Simulation summary

formula & symmetry & system & functional & remark & result \\
\hline
Zn6SnO8 & Fm-3m & - & PBEsol & doubtful & relative permittivity ε$_r$ (electronic contribution, averaged over directions) 5.008; long-wavelength refractive index n$_∞$ averaged over polarisation directions 2.238 \\
Li2MgZnAs2 & P-4m2 & 1 + 1 superlattice & PBEsol & - & orientationally averaged effective hole mass (harmonic average) 0.188 m_0; G$_H$ 39.70 GPa; Young's modulus E in the Hill approximation 95.65 GPa; Voigt-Reuss-Hill Poisson ratio ν$_{VRH}$ 0.204; aggregate compressional wave velocity V$_P$ 5.267 km s⁻¹; S-wave velocity of the polycrystalline material 3.210 km s⁻¹ \\
B$_3$AlN$_3$As & Pm & - & PBEsol & - & formation energy per atom -0.58 eV/atom \\
KGaSiS$_4$ & I$\bar{4}$ & - & PBEsol & - & lowest Γ-point phonon frequency excluding acoustic modes (imaginary reported as negative) 73.81 cm-1; relative permittivity ε$_r$ (electronic contribution, averaged over directions) 4.784; long-wavelength refractive index n$_∞$ averaged over polarisation directions 2.187; linear birefringence (e-ray index minus o-ray index) -0.058 \\
Mg$_3$ZnO & Pm$\bar{3}$m & - & r²SCAN & - & density of states within about 0.2 eV of the Fermi energy 0.208 states/eV per atom \\
AgNi2VS4 & P-42m & - & PBEsol & - & bulk elastic modulus 46 GPa \\
SnPb$_3$C$_2$Ge$_2$ & Pmm2 & +1.6% biaxial strain in the (001) plane & PBEsol & without LO-TO splitting & maximum zone-center phonon frequency (no LO-TO splitting) 459 cm-1 \\
TiNb5W2Al4 & I4mm & - & r²SCAN & - & mean atomic volume 16.6 Å3/atom \\
Pb4Si3C & P3m1 & - & LDA & - & mean atomic volume 24.9 Å3/atom \\
Cs2RuBr5Cl & I4mm & - & r²SCAN & - & calculated VBM–CBM gap 0.23 eV \\
MgB$_2$GeN$_4$ & I$\bar{4}$2m & - & evGW@r²SCAN & - & calculated VBM–CBM gap 4.76 eV \\
Ta5Ag & P2/m & - & r²SCAN & - & density of states within about 0.4 eV of the Fermi energy 0.963 states/eV per atom; largest normal-mode wavenumber at the simulation cell's Brillouin-zone center 178.0 cm-1 \\